Computed values

cubic InCr4NiSe8 (space group F-43m, No. 216), uniaxial [001] strain of +2.25% by DFT (LDA) (remark: doubtful) => net magnetization 0.78 Bohr magnetons per atom
triclinic Ag5Al4 (space group P-1, No. 2), uniaxial [001] strain of -0.75% by v2-sregTM => N(E) within ~0.2 eV of EF 0.208 states/eV per atom
monoclinic Ta5NbS8 (space group Pm, No. 6), external pressure of 3 GPa by DFT-PBEsol => N(E) within ~0.4 eV of EF 0.357 states/eV per atom
monoclinic Sr3Mg2P4 (space group C2/m, No. 12) by DFT (LDA) (remark: doubtful: it includes the strain energy of another functional's geometry) => ΔHf -1.05 eV per atom
triclinic SeS (space group P1, No. 1), +1% isotropic strain within the (001) plane by DSH => theoretical lowest direct band-gap energy E_dir 3.439 eV
CsKInBi (space group R3m), at 1.5 GPa by DFT-PBEsol => effective mass of electrons 0.40 m0
tetragonal Ti5MoRh4 (space group P4/mmm, No. 123) by DFT-r2SCAN => cell length a 3.131 Å, c-axis length 15.22 Å, crystal density 8.310 g/cm³, mean nearest-neighbour distance 2.659 Å
hexagonal CrAu3 (space group P63/mmc, No. 194), +−+− spin arrangement by BLYP => theoretical band gap 0.00 eV
tetragonal NpRh2Ge2 (space group I4/mmm, No. 139), +1% isotropic strain within the (110) plane by AM05 => net magnetization 0.82 Bohr magnetons per atom
triclinic ZnInGaSe3Te (space group P1, No. 1), uniaxial [100] strain of +1.2% by DFT-HSE06 => theoretical lowest direct band-gap energy E_dir 1.954 eV, hole effective mass mh* harmonically averaged over directions 0.348 m0, strain energy per atom 0.320 meV per atom, uniaxial stress σ (positive in tension) 0.424 GPa
rock-salt GaTe (space group Fm-3m) by MACE-MPA-0 (machine-learned potential) => longitudinal acoustic velocity (polycrystalline average) 3.556 km/s, transverse sound velocity vt of the polycrystalline aggregate 1.908 km/s, Debye temperature from elastic constants 214.2 K; vs experiment: GaTe (monoclinic, C2/m): Debye temperature 158 K
orthorhombic Zr2WRu3Si3 (space group Amm2, No. 38), -1.5% isotropic strain within the (001) plane by SG4 => N(E) within ~0.2 eV of EF 0.539 states/eV per atom, strain energy per atom 8.309 meV per atom, mean in-plane stress σ∥ (positive = tensile) -6.138 GPa
TiPd (space group P4/nmm) by DFT-HSE06 => theoretical band gap 0.00 eV
TiSnS2Se2 (space group P-3m1) by rev-vdW-DF2 => ΔHf -0.82 eV per atom
cubic SbRuO3 (space group Pm-3m, No. 221) by revTPSS => RI at 193 nm 1.653, imaginary refractive index (193 nm) 2.160
trigonal Mo3VS2Se6 (space group P3m1, No. 156) by PBEsol+DMFT => largest persistent d-electron local moment in the paramagnet 0.540 μB, largest unscreened (instantaneous) d-shell local moment 1.910 μB, quasiparticle mass enhancement 1/Z 1.338
trigonal HfPtVS6 (space group P312, No. 149) by r2SCAN+D3(BJ) => cell length a 5.953 Å, c-axis length 5.828 Å, crystal density 5.728 g/cm³, mean nearest-neighbour distance 2.401 Å
monoclinic PuGe2 (space group C2/c, No. 15), uniaxial [001] strain of +2.25% by DFT-HSE06 => N(E) within ~0.4 eV of EF 0.350 states/eV per atom, maximum spin magnetic moment on a single atom 4.921 μB
trigonal Hf3NbC2Si2 (space group P3m1, No. 156), uniaxial [1-100] strain of +3% by PET-OMat-S (machine-learned potential) => strain energy per atom 8.659 meV per atom, uniaxial stress σ (positive in tension) 5.966 GPa
MnFe4Co4Ni (space group P4mm) by DFT-PBEsol (remark: doubtful) => N(E) within ~0.2 eV of EF 1.343 states/eV per atom, DOS spin polarization near EF -0.78 %
orthorhombic Sc4O (space group Cmce, No. 64) by MACE-MPA-0 (machine-learned potential) => bulk modulus 83 GPa
rhombohedral Sc3Y2Ga2N7 (space group R3m, No. 160) by EV93 => effective mass of electrons 0.39 m0
hexagonal HoCo3Cu2 (space group P6/mmm, No. 191) by PBEsol+SOC => net magnetization 1.23 Bohr magnetons per atom
C15 ZrCr2, -1.5% isotropic strain within the (111) plane by DFT-r2SCAN => N(E) within ~0.2 eV of EF 0.612 states/eV per atom, strain energy per atom 5.201 meV per atom, mean in-plane stress σ∥ (positive = tensile) -3.908 GPa